{"formula": "AlMoNbTi", "sg": "F-43m, No. 216", "xc": "DFT (r2SCAN)", "real part ε_1 of the complex permittivity for 633 nm light": 3.9, "absorptive part ε_2 of the complex permittivity for 633 nm light": 23}
{"formula": "GaInBa2", "sg": "Amm2, No. 38", "xc": "DFT (r2SCAN)", "real part ε_1 of the complex permittivity for 633 nm light": 0.31, "absorptive part ε_2 of the complex permittivity for 633 nm light": 13}
{"formula": "Ca2PdGe2", "sg": "C2/m", "xc": "DFT (r2SCAN)", "real part ε_1 of the complex permittivity for 633 nm light": 7.1, "absorptive part ε_2 of the complex permittivity for 633 nm light": 11}
{"formula": "BiPt2", "sg": "C2/m, No. 12", "xc": "DFT (r2SCAN)", "real part ε_1 of the complex permittivity for 633 nm light": -8.5, "absorptive part ε_2 of the complex permittivity for 633 nm light": 24}
{"formula": "Al2Cu5Sc", "sg": "P4/mmm, No. 123", "xc": "DFT (r2SCAN)", "real part ε_1 of the complex permittivity for 633 nm light": -5.9, "absorptive part ε_2 of the complex permittivity for 633 nm light": 12}
{"formula": "ZnNiSrBa", "sg": "R3m, No. 160", "xc": "r2SCAN+rVV10", "real part ε_1 of the complex permittivity for 633 nm light": -7.8, "absorptive part ε_2 of the complex permittivity for 633 nm light": 12}
{"formula": "MgNiRh2", "sg": "P4/mmm", "xc": "DFT (r2SCAN)", "real part ε_1 of the complex permittivity for 633 nm light": -14, "absorptive part ε_2 of the complex permittivity for 633 nm light": 21}
{"formula": "TiNbNi", "sg": "Fmmm", "xc": "DFT (r2SCAN)", "real part ε_1 of the complex permittivity for 633 nm light": -9.4, "absorptive part ε_2 of the complex permittivity for 633 nm light": 30}
{"formula": "Ga2SnSb", "sg": "I-42d", "xc": "r2SCAN+rVV10", "real part ε_1 of the complex permittivity for 633 nm light": 4.9, "absorptive part ε_2 of the complex permittivity for 633 nm light": 6.9}
{"formula": "PtY2Te", "sg": "R-3m, No. 166", "xc": "r2SCAN+rVV10", "real part ε_1 of the complex permittivity for 633 nm light": -0.08, "absorptive part ε_2 of the complex permittivity for 633 nm light": 4.6}
{"formula": "HfNbAg", "sg": "P4/nmm", "xc": "DFT (r2SCAN)", "real part ε_1 of the complex permittivity for 633 nm light": 6.2, "absorptive part ε_2 of the complex permittivity for 633 nm light": 23}
{"formula": "PdNi2Si2", "sg": "C2/m, No. 12", "xc": "DFT (r2SCAN)", "real part ε_1 of the complex permittivity for 633 nm light": 3.3, "absorptive part ε_2 of the complex permittivity for 633 nm light": 20}
{"formula": "Ga4Ir5Y2", "sg": "Fmmm, No. 69", "xc": "DFT (r2SCAN)", "real part ε_1 of the complex permittivity for 633 nm light": 0.04, "absorptive part ε_2 of the complex permittivity for 633 nm light": 15}
{"formula": "Nb2CuC", "sg": "P63/mmc", "xc": "DFT (r2SCAN)", "real part ε_1 of the complex permittivity for 633 nm light": 2.6, "absorptive part ε_2 of the complex permittivity for 633 nm light": 19}
{"formula": "SnInCu", "sg": "C2/m, No. 12", "xc": "DFT (r2SCAN)", "real part ε_1 of the complex permittivity for 633 nm light": -32, "absorptive part ε_2 of the complex permittivity for 633 nm light": 24}
{"formula": "BaSbAs", "sg": "Amm2, No. 38", "xc": "r2SCAN+rVV10", "real part ε_1 of the complex permittivity for 633 nm light": -2.6, "absorptive part ε_2 of the complex permittivity for 633 nm light": 9.9}